Q: What does DD-r²SCANH with spin-orbit coupling give for B2 Ba3 O12 Ti3 (P-62m, #189)?
A: The calculated energy gap is 4.49 eV.

Q: What does PBEsol with the coupling to phonons give for Ga1 Ge1 Sr6 (Amm2, #38)?
A: The electronic heat capacity coefficient γ_el is 22.68 mJ/(mol K²).